formula & symmetry & system & method & remark & result \\
\hline
NbGaBa2O6 & P63/mmc & - & DFT-r2SCAN & - & energy of formation -2.9 eV/atom \\
InMg2CuSe4 & Cm & (010)-oriented surface & r2SCAN+rVV10 & - & surface energy 0.6 J/m2 \\
LiB6C & Amm2 & - & DFT-r2SCAN & - & energy of formation -0.3 eV/atom \\
MnCo6Ir2 & P-31m & - & DFT-r2SCAN & - & bulk modulus 211 GPa \\
HfMgDyK3O6 & P6322 & - & DFT-HSE06 & 4f levels left out & calculated band gap 5.7 eV \\
In4Tl2AuCs2 & I4/mmm & - & r2SCAN+rVV10 & - & density 7.54 g/cm³; energy above competing phases 34 meV/atom; cohesive energy 2.53 eV/atom; states at Fermi level 0.39 per eV per atom \\
Zn16BeCa7Sb16 & P3m1 & - & HSEsol & - & net moment 0.0 μB/atom \\
Sc17KSe25 & P1 & - & DFT-r2SCAN & - & elongation of the equilibrium shape 1.05; flatness of the equilibrium shape 5.82; share of the equilibrium shape on its main form of face 74 %; mean surface energy of the equilibrium shape 0.20 J/m²; formation energy of a 5 nm particle -1.858 eV per atom \\
TcLa15O16Se4S8 & Pm & - & DFT-r2SCAN & the magnetic order is undecided & net moment 0.1 μB/atom \\
HfFeN2 & P3m1 & - & DFT-r2SCAN & - & density 9.17 g/cm³; energy above competing phases 85 meV/atom; cohesive energy 6.21 eV/atom; states at Fermi level 0.12 per eV per atom \\
SrZn15S16 & Pm & - & r2SCANh & - & net moment 0.0 μB/atom \\
Co2TbAs2 & I4/mmm & - & DFT-r2SCAN & 4f moments left out; the magnetic order is undecided & net moment 0.3 μB/atom \\